DFT results

MoCu (P4/mmm), (110) surface, 3.6 Å film by MS1 => work function 4.29 eV
BiO2 (C2/c), (001) surface, 11.9 Å film by vdW-DF2 => work function 6.85 eV
Ca2RhGeSn(010) surface (C2/m), film thickness 6.6 Å by HSEsol => work function 3.64 eV
Au2CaSr2(101) surface (P4/mbm), film thickness 11.8 Å by r2SCAN meta-GGA => work function 2.74 eV
WSnS2Te2 (Cm), sheet, 3 layers by HSE12s (remark: doubtful) => work function 5.51 eV
W4B3, (010)-oriented film, about 8 Å thick, with chromium in place of the outermost tungsten by HSE06 hybrid DFT (remark: doubtful: the result may owe much to the strain of another method's geometry) => work function 4.79 eV
TaTcIrAl (F-43m), (110) surface, 10.9 Å film by HSE12s => work function 4.65 eV
Ga2AgAu2Sc(11-20) surface (P-3m1), film thickness 8.9 Å by r2SCAN meta-GGA => work function 4.40 eV
MgAgSn (F-43m), (110) surface, 4.6 Å film by r2SCAN+SOC => work function 4.22 eV
InLaMgSr(110) surface (P4mm), film thickness 11.1 Å by DFT (PBEsol) => work function 2.95 eV
GaIn4Te4Se(100) surface (Imm2), film thickness 8.5 Å by DFT (PBEsol) => work function 4.51 eV
Pd3AsSe(001) surface (C2/m), film thickness 12.8 Å by r2SCAN+rVV10 => work function 5.02 eV
Ta3NbMo2 (P4/mmm), (110) surface, 6.8 Å film by vdW-DF-cx => work function 4.30 eV
Au5Hf(010) surface (Cmmm), film thickness 12.0 Å by DFT (PBEsol) => work function 5.14 eV
Sn4Ni2Pt(10-11) surface (R-3m), film thickness 10.7 Å by DFT (PBEsol) => work function 4.43 eV
CuPt3(11-20) surface (R-3m), film thickness 5.4 Å by optPBE-vdW => work function 5.46 eV
PtRu(110) surface (P4/nmm), film thickness 5.7 Å by HSEsol => work function 5.28 eV
CrB-type YGe(110) surface, film thickness 15.8 Å by HSE12s+SOC => work function 2.38 eV
PdCo4Mn(110) surface (P2/m), film thickness 6.6 Å by HSE06 hybrid DFT => work function 4.21 eV
Pt2MgSi2(100) surface (C2/m), film thickness 9.9 Å by r2SCAN+SOC => work function 4.24 eV
Pd2Si(100) surface (P4/nmm), film thickness 7.4 Å by DFT-LDA => work function 4.66 eV; vs experimental value: Pd2Si (P-62m): work function 5.1 eV (approximate mid-value of reported values)
CuLa3(100) surface (Imm2), film thickness 9.0 Å by BEEF-vdW => work function 3.08 eV
Ti6CN2O3(100) surface (C2/m), film thickness 19.1 Å by HSE06 hybrid DFT => work function 2.06 eV
NiCuMg2Ge2, (010)-oriented film, ~12 Å thick ({001} of the parent tetragonal lattice), outermost Mg replaced by Cd by r2SCAN meta-GGA => work function 4.25 eV
Al4AgCo2(11-20) surface (R3m), film thickness 7.0 Å by WC => work function 4.02 eV
Zn2ZrSc(010) surface (Cmcm), film thickness 14.0 Å by BEEF-vdW => work function 4.09 eV
AgCu3 (P4/mmm), (110) surface, 9.5 Å film by HSE06 hybrid DFT => work function 4.20 eV
LaMgSi2(110) surface (I41/amd), film thickness 7.6 Å by mBEEF => work function 3.73 eV
USbSe(100) surface (P4/nmm), film thickness 10.2 Å by DFT-LDA => work function 4.09 eV
AgTeI(110) surface (C2/m), film thickness 11.7 Å by LAK (remark: doubtful) => work function 5.58 eV
Sc2SeS(11-20) surface (R3m), film thickness 5.5 Å by WC => work function 3.37 eV
Fe4NbB2, (100)-oriented film, slab thickness of about 8 Å, surface indexed in the ordered cell by DFT (PBEsol) => work function 4.66 eV